First-principles data

the reaction Ru(dmpd)2* + O* → Ru(CH3C(CH)CHC(CH2)CH3)(dmpd)* + OH* on Ru(0001) precovered with 7.5 O per nm², 1.59 nm² cell, dmpd: 2,4-dimethylpentadienyl by rev-vdW-DF2 => breaking C-H bond distance at the TS 1.35 Å, H-O bond length in the transition state (forming bond) 1.29 Å, rigid-slab imaginary frequency at the first-order saddle point, given as a positive number 1399 1/cm, q_ads(TS), net Bader charge -0.41 e, zero-point energy contribution to the forward activation barrier -0.25 eV
surface reaction Ta(CH₃)₃Cl₂_ad → Ta(CH₂)(CH₃)₂Cl₂_ad + H_ad on Al-terminated Al₃Ta(110) in the presence of 17.9 coadsorbed Ta per nm², 1.4 nm² cell by rev-vdW-DF2 => breaking C-H bond distance at the TS 1.54 Å, rigid-slab imaginary frequency at the first-order saddle point, given as a positive number 1031 1/cm, q_ads(TS), net Bader charge -1.94 e, zero-point energy contribution to the forward activation barrier -0.14 eV
surface reaction CH₃C(CH₃)O(ads) + O(ads) → CH₃C(CH₂)O(ads) + OH(ads) on W(110) by rev-vdW-DF2 => breaking C-H bond distance at the TS 1.50 Å, H-O bond length in the transition state (forming bond) 1.18 Å, rigid-slab imaginary frequency at the first-order saddle point, given as a positive number 1079 1/cm, q_ads(TS), net Bader charge -1.95 e, zero-point energy contribution to the forward activation barrier -0.12 eV
reaction Rh(Cp)* → Rh(cyclo[CCHCHCHCH])* + H* on Al/Rh-terminated RhAl(110) precovered with 2.0 Al(CH3) per nm², 1.01 nm² cell by rev-vdW-DF2 => breaking C-H bond distance at the TS 1.62 Å, rigid-slab imaginary frequency at the first-order saddle point, given as a positive number 808 1/cm, q_ads(TS), net Bader charge -1.75 e, zero-point energy contribution to the forward activation barrier -0.18 eV
reaction Ti(CH3CH(CH3)O)4* → Ti(CH3CH(CH3)O)3(CH3C(CH3)O)* + H* on Si-terminated C54-TiSi2(111) precovered with 4.4 I per nm², 1.82 nm² cell by rev-vdW-DF2 => breaking C-H bond distance at the TS 1.91 Å, rigid-slab imaginary frequency at the first-order saddle point, given as a positive number 208 1/cm, q_ads(TS), net Bader charge -0.03 e, zero-point energy contribution to the forward activation barrier -0.15 eV
Mo(acac)3(ads) → Mo(CH₃C(O)CC(CH₃)O)(acac)2(ads) + H(ads) on Zn-precovered Mo(110) (14.3 Zn/nm²), 1.75 nm² cell, acac: acetylacetonate by rev-vdW-DF2 => breaking C-H bond distance at the TS 1.86 Å, rigid-slab imaginary frequency at the first-order saddle point, given as a positive number 739 1/cm, q_ads(TS), net Bader charge -0.88 e, zero-point energy contribution to the forward activation barrier -0.22 eV
reaction tmm* → CH2C(CH)CH2* + H* on Al/Cu-terminated η2-CuAl(001) (axes b < c < a), tmm: trimethylenemethane by rev-vdW-DF2 => breaking C-H bond distance at the TS 1.94 Å, rigid-slab imaginary frequency at the first-order saddle point, given as a positive number 834 1/cm, q_ads(TS), net Bader charge -1.72 e, zero-point energy contribution to the forward activation barrier -0.18 eV
elementary step Pt(CH₂CHCH₂)* + * → Pt(CH₂CCH₂)* + H* on Pt(111) by rev-vdW-DF2 => breaking C-H bond distance at the TS 1.51 Å, rigid-slab imaginary frequency at the first-order saddle point, given as a positive number 688 1/cm, q_ads(TS), net Bader charge 0.15 e, zero-point energy contribution to the forward activation barrier -0.17 eV
CF₃CHCHC(CF₃)O* dissociating to CF₃CCHC(CF₃)O* + H* on Al/Cu-terminated θ-CuAl₂(101) by rev-vdW-DF2 => breaking C-H bond distance at the TS 1.82 Å, rigid-slab imaginary frequency at the first-order saddle point, given as a positive number 918 1/cm, q_ads(TS), net Bader charge -2.00 e, zero-point energy contribution to the forward activation barrier -0.18 eV
Ir(acac)3(ads) → Ir(CH₃C(O)CC(CH₃)O)(acac)2(ads) + H(ads) on B-precovered Ir(111) (23.0 B/nm²), 1.61 nm² cell, acac: acetylacetonate by rev-vdW-DF2 (remark: the layer has a lower arrangement that the search missed; the barrier may be too high, as the path starts above the reactants' lowest state; the search may have missed a lower arrangement of the layer) => breaking C-H bond distance at the TS 1.63 Å, rigid-slab imaginary frequency at the first-order saddle point, given as a positive number 1112 1/cm, q_ads(TS), net Bader charge -0.45 e, zero-point energy contribution to the forward activation barrier -0.19 eV